Calculated properties

Task: estimate the PET-MAD-S 1.6+D3(BJ) (machine-learned potential) result for Cs2PbH4 in I4/mmm.
Answer: formation energy -0.07 eV/atom

Q: What does RPA@r²SCAN give for GeSiC2 in #160?
A: The formation energy is -0.03 eV/atom.

Q: What does HSE06 give for HfPt2Cu in #123?
A: The formation energy is -0.85 eV/atom.

Task: estimate the r²SCAN+SOC result for V2CuC in #160.
Answer: formation energy -0.27 eV/atom

Task: estimate the HSE06 result for MgZrRh in #129 (remark: doubtful: it includes the strain energy of another functional's geometry).
Answer: formation energy -0.65 eV/atom

Q: What does PBEsol give for Ca2S5O in #5?
A: The formation energy is -1.04 eV/atom.

Task: estimate the optPBE-vdW result for ScNbCo4 in #216.
Answer: formation energy -0.25 eV/atom

Q: What does r2SCAN give for Mg3HgO4 in #129?
A: The formation energy is -2.16 eV/atom.